{"formula": "monoclinic CdCoP2O7", "sg": "C2", "xc": "r2SCAN+U", "density [g/cm^3]": 4.53, "signed distance to the hull of all other phases (positive above) [meV per atom]": 1}
{"formula": "trigonal LaFeTeO6", "sg": "P-31c", "xc": "Boltzmann equation in r2SCAN", "fractional contribution of intermode tunnelling to κph at T = 300 K from the phonon Boltzmann equation in r2SCAN [%]": 6.56, "mean fractional phonon linewidth at T = 300 K from r²SCAN Boltzmann transport calculations [%]": 1.66}
{"formula": "hexagonal Mg2Cu3Zn", "sg": "P63/mmc", "xc": "DFT (r2SCAN)", "shear modulus [GPa]": 46, "Young's modulus (Y) [GPa]": 119}
{"formula": "trigonal thallous selenide (Tl2Se)", "sg": "P-3m1", "xc": "HSEsol", "density [g/cm^3]": 8.62, "signed distance to the hull of all other phases (positive above) [meV per atom]": 9, "expt.": "Tl2Se (phase not stated): density = 9.05 g/cm³ (298 K)"}